Simulation summary

CrSi2-type tantalum digermanide, under 5 GPa pressure by DFT-PBEsol -> wavenumber of the lowest-lying optical phonon at the Brillouin zone centre (negative if imaginary) 73.81 cm⁻¹
PdV (P4/mmm) by DFT-HSE06 -> wavenumber of the lowest-lying optical phonon at the Brillouin zone centre (negative if imaginary) 158.9 cm⁻¹
TiSnS2Se2 (P3m1), under 8 GPa pressure by rVV10 -> wavenumber of the lowest-lying optical phonon at the Brillouin zone centre (negative if imaginary) 28.01 cm⁻¹
ordered Sr0.5Ba0.5Br (R-3m) by DFT-PBEsol -> wavenumber of the lowest-lying optical phonon at the Brillouin zone centre (negative if imaginary) 25.59 cm⁻¹
Ga3AgAs2Se2 (P-4m2) by PET-MAD-S 1.6 (machine-learned potential) -> wavenumber of the lowest-lying optical phonon at the Brillouin zone centre (negative if imaginary) 37.08 cm⁻¹
kesterite-type ZnCu2GeTe4, -1.5% (001) biaxial strain, out-of-plane dimension fixed by MACE-MPA-0 (machine-learned potential) -> wavenumber of the lowest-lying optical phonon at the Brillouin zone centre (negative if imaginary) 50.37 cm⁻¹
Ga2CuAgTe3S (Cm), (001) biaxial strain, ε = -1.5% by PET-MAD-S 1.6+D3(BJ) (machine-learned potential) -> wavenumber of the lowest-lying optical phonon at the Brillouin zone centre (negative if imaginary) 44.66 cm⁻¹
AlB2-type zirconium boride by DFT-PBEsol -> wavenumber of the lowest-lying optical phonon at the Brillouin zone centre (negative if imaginary) 461.7 cm⁻¹